Calculated properties

Compound	Symmetry	Method	Direction-averaged CLTE (PBEsol, full QHA, T = 300 K) [ppm/°C]
tetragonal LiHf<sub>2</sub>TiN<sub>4</sub>	I-4m2	PBEsol, fully quasi-harmonic	9.6